DFT results

tetragonal NiRu2W in P4/mmm, tetragonal (-2% axial strain in the [001] direction) was studied in PBEsol, where its calculated energy band gap equals 0.00 eV.
rhombohedral AuLiH2 in R-3m, rhombohedral (-3% axial strain in the [0001] direction) was studied in mBEEF, where its calculated energy band gap equals 0.74 eV.
When unstrained MgSiN2 (Pna21) is measured, the band gap is 5.6 eV (X-ray emission and absorption). Within GLLB-SC, chalcopyrite MgSiN2 (+3% isotropic strain within the (001) plane) is found to have a calculated energy band gap of 6.64 eV.
Within PBEsol, β-SrCN2 in R-3m (at 8 GPa) is found to have a calculated energy band gap of 3.42 eV.